Simulation summary

## rhombohedral Li2HgMnCl6 in R3, rhombohedral
hybrid DFT (HSE06) results
maximum magnitude of the atomic-sphere moment μ(Mn): 4.48 μ_B

## tetragonal BaLaFeNbO6 in I-4, tetragonal
hybrid DFT (HSE06) results
maximum magnitude of the atomic-sphere moment μ(Fe): 3.43 μ_B

## orthorhombic In2CrSbO8 in Cmmm, orthorhombic
hybrid DFT (HSE06) results
maximum magnitude of the atomic-sphere moment μ(Cr): 1.05 μ_B
maximum magnitude of the atomic-sphere moment μ(O): 0.12 μ_B

## orthorhombic Cs3Cu2O4 in Cmcm, orthorhombic
hybrid DFT (HSE06) results
maximum magnitude of the atomic-sphere moment μ(Cu): 0.68 μ_B

## rhombohedral MnPaF6 in R-3, rhombohedral
hybrid DFT (HSE06) results
maximum magnitude of the atomic-sphere moment μ(Mn): 4.28 μ_B
maximum magnitude of the atomic-sphere moment μ(Pa): 0.81 μ_B

## tetragonal Mg30MnAlO32 in P4/mmm, tetragonal
hybrid DFT (HSE06) results
maximum magnitude of the atomic-sphere moment μ(Mn): 3.39 μ_B

## hexagonal Tl3Cr2Cl9 in P6_3/mmc, hexagonal
hybrid DFT (HSE06) results
maximum magnitude of the atomic-sphere moment μ(Cr): 2.70 μ_B

## monoclinic Sc2PdSi2 in C2/m, monoclinic
hybrid DFT (HSE06) results
maximum magnitude of the atomic-sphere moment μ(Sc): 0.18 μ_B

## monoclinic PaTiCl6 in C2/m, monoclinic
hybrid DFT (HSE06) results
maximum magnitude of the atomic-sphere moment μ(Ti): 1.50 μ_B
maximum magnitude of the atomic-sphere moment μ(Pa): 0.96 μ_B

## monoclinic Na2Ag2NiCl6 in C2/m, monoclinic
hybrid DFT (HSE06) results
maximum magnitude of the atomic-sphere moment μ(Ni): 1.70 μ_B

## cubic MgMo2O4 in Fd-3m, cubic
hybrid DFT (HSE06) results
maximum magnitude of the atomic-sphere moment μ(Mo): 1.67 μ_B

## trigonal AcNiIrO6 in P312, trigonal
hybrid DFT (HSE06) results
maximum magnitude of the atomic-sphere moment μ(Ir): 1.17 μ_B
maximum magnitude of the atomic-sphere moment μ(Ni): 0.93 μ_B
maximum magnitude of the atomic-sphere moment μ(O): 0.23 μ_B

## monoclinic CuNb2O6
hybrid DFT (HSE06) results
maximum magnitude of the atomic-sphere moment μ(Cu): 0.77 μ_B

## trigonal Ba3NiGe2O8 in P-3m1, trigonal
hybrid DFT (HSE06) results
maximum magnitude of the atomic-sphere moment μ(Ni): 1.76 μ_B

## orthorhombic Na2MnFeF7 in Imma, orthorhombic
hybrid DFT (HSE06) results
maximum magnitude of the atomic-sphere moment μ(Mn): 4.18 μ_B
maximum magnitude of the atomic-sphere moment μ(Fe): 4.10 μ_B

## monoclinic KCuMnCl6 in C2, monoclinic
hybrid DFT (HSE06) results
maximum magnitude of the atomic-sphere moment μ(Mn): 3.72 μ_B
maximum magnitude of the atomic-sphere moment μ(Cu): 0.67 μ_B
maximum magnitude of the atomic-sphere moment μ(Cl): 0.11 μ_B

## monoclinic K2SrAcO4 in P2/m, monoclinic
hybrid DFT (HSE06) results
maximum magnitude of the atomic-sphere moment μ(O): 0.45 μ_B

## CuTiO3 in P-1
hybrid DFT (HSE06) results
maximum magnitude of the atomic-sphere moment μ(Cu): 0.75 μ_B
maximum magnitude of the atomic-sphere moment μ(O): 0.11 μ_B

## triclinic AgBi2Cl8 in P-1, triclinic
hybrid DFT (HSE06) results
maximum magnitude of the atomic-sphere moment μ(Ag): 0.40 μ_B
maximum magnitude of the atomic-sphere moment μ(Cl): 0.13 μ_B

## double perovskite Ba2CaReO6 in Fm-3m, cubic
hybrid DFT (HSE06) results
maximum magnitude of the atomic-sphere moment μ(Re): 0.45 μ_B

## tetragonal CeRePO in P4/nmm, tetragonal
hybrid DFT (HSE06) results
maximum magnitude of the atomic-sphere moment μ(Ce): 0.89 μ_B

## tetragonal FeTaMoO6 in P4_2nm, tetragonal
hybrid DFT (HSE06) results
maximum magnitude of the atomic-sphere moment μ(Fe): 3.40 μ_B
maximum magnitude of the atomic-sphere moment μ(Mo): 0.54 μ_B

## orthorhombic CaNi2O4 in Pnma, orthorhombic
hybrid DFT (HSE06) results
maximum magnitude of the atomic-sphere moment μ(Ni): 1.12 μ_B
maximum magnitude of the atomic-sphere moment μ(O): 0.11 μ_B

## Ca2Mn(AsO4)2·2H2O in P21/c
hybrid DFT (HSE06) results
maximum magnitude of the atomic-sphere moment μ(Mn): 4.26 μ_B